Fe3Ir (P4/mmm) by DFT (PBEsol) -> net magnetic moment μ 2.19 μB per atom
La4Au3Ga (No. 25) by DFT (PBEsol) -> theoretical bandgap 0.00 eV
TaVIr10 (No. 44) by PET-OMat-S (machine-learned potential) -> Voigt–Reuss–Hill shear modulus 165.9 GPa, Hill-averaged Young's modulus 423.6 GPa, Hill-averaged Poisson ratio 0.276, vL (polycrystal) 5.133 km s⁻¹, polycrystalline transverse sound velocity 2.854 km s⁻¹, Debye temperature from elastic constants 386.9 K
V5Ru3 (No. 123), +1.5% biaxial strain in the (001) plane by DFT (PBEsol) -> electronic DOS in a window of about ±0.2 eV centered on the Fermi energy 1.105 states/eV per atom, energy relative to the unstrained structure 7.654 meV per atom, mean in-plane stress (negative in compression) 6.380 GPa